First-principles data

compound & symmetry & system & theory & remark & result \\
\hline
Rh & Fm-3m & solute Ru on the (111) surface, unreconstructed, with the B step (close-packed, with a triangular microfacet), on the vicinal (332) surface with terraces 12.3 Å wide, one Ru per 8.0 Å of step, with Ru as an adatom on the terrace, in an hcp hollow & DFT-PBEsol & converged only to about 0.04 eV & change in the work function from the clean surface's -0.33 eV \\
Si(100)-(2×1), with one Br on each dimer atom, after replacing 3.4 Br per nm² by F & - & removal of one surface atom as SiF4(g), 1.18 nm² cell & RPBE//r²SCAN+rVV10 & not checked against measurements; an upper bound & removal energy (at the easiest site found, with any ligands taken from the surface) 3.91 eV \\